First-principles data

r²SCAN+U predicts that Mo3O8 (space group P21/m) has a formation enthalpy of -1.92 eV/atom. r²SCAN+rVV10 predicts that Sr2Mg12Mn4Rh9Pd8 (space group P-3m1) has an exfoliation energy (E_exf) of 35.7 meV/Å² and a non-dispersion part of the exfoliation energy of 27.6 meV/Å². r2SCAN predicts that Mg2GeS4 (space group #62) has an average volume per atom of 20.6 A^3/atom. r²SCAN+rVV10 predicts that La4NiRu2Si (space group Pm) has a bulk modulus of 66 GPa. r2SCAN gives a H_i center in lanthanum hexaboride (LaB6) (space group #221) a binding energy of an extra hydrogen atom to the host lattice of -1.51 eV, a relaxation volume of one H interstitial of 3.1 Å3 and a change in total magnetization of the cell upon insertion of one H atom of 0.00 μB. band alignment in G0W0 (on r²SCAN's bands) predicts that a (100)-oriented surface of Li2CaSiS4 (space group #121) has an IP (G0W0) of 7.97 eV and a depth of the G0W0 quasiparticle conduction band edge below the vacuum level of 3.26 eV. r2SCAN predicts that a (111)-oriented surface of Nb5Co (space group #65) (no spin) has a surface energy σ of 2.52 J/m2. r2SCAN predicts that VCoPo (space group #216) has a shear elastic modulus of 37 GPa and a Young's modulus (Y) of 95 GPa.